First-principles data

When the (40-1) surface of Mg2Zr3N5 (No. 12) is calculated with DFT (r2SCAN), the electron work function is 2.29 eV.
We ran DFT (r2SCAN) on Sc4Ti9C11 (R-3m) and found that its compression modulus is 164 GPa.
When the (11-1) surface of Pb11GdSbTe17 (P1) is calculated with r²SCAN+rVV10, the E_surf is 0.38 J m⁻².
We ran hybrid DFT (HSE06) on Li2CuSb (No. 216) and found that its calculated energy band gap is 0.94 eV.
We ran r²SCAN+U on LiMoO2 (No. 59) and found that its shear modulus is 66 GPa and its Young's modulus is 166 GPa.
We ran DFT (r2SCAN) on the (30-1) surface of ScBO3 (No. 15) and found that its ionisation energy is 6.90 eV.
When Pa2Sc6C7 (No. 12) is calculated with DFT (r2SCAN), the crystal density is 5.96 g/cm^3, the energy above the lowest-energy combination of other phases is 22 meV per atom, the cohesive energy of the solid is 6.62 eV per atom and the N(EF) is 0.72 per eV per atom.
When Ca6Sb(BO3)2As (No. 164) is calculated with DFT (r2SCAN), the crystal density is 3.28 g/cm^3 and the cohesive energy of the solid is 5.57 eV per atom.
When Ag3InF6 (No. 148) is calculated with r²SCAN+rVV10, the heat of formation is -1.82 eV per atom.
We ran r²SCAN+U on KNi3TeO8 (No. 148) and found that its heat of formation is -1.18 eV per atom.
When the (112) surface of NiBe3 (I4/mmm) (no spin) is calculated with DFT (r2SCAN), the electron work function is 5.21 eV.
We ran DFT (r2SCAN) on Nb2InC (No. 164) and found that its atomic volume is 16.2 Å3/atom.
We ran DFT (r2SCAN) on YPaAs2 (R-3m) and found that its atomic volume is 24.7 Å3/atom.
We ran DFT (PBEsol) on TbLuBr3 (No. 12) (compare: mixture) (remark: 4f levels left out) and found that its V0 (PBEsol) is 28.49 Å3/atom and its formation energy calculated with the PBEsol functional is -1.471 eV per atom.
When Ca11Al14O32 (C2) is calculated with DFT (r2SCAN), the calculated energy band gap is 3.83 eV.
When the (201) surface of ScTi3N4 (Cmmm) is calculated with DFT (r2SCAN), the Ead (intact H2O, r2SCAN) is -0.70 eV.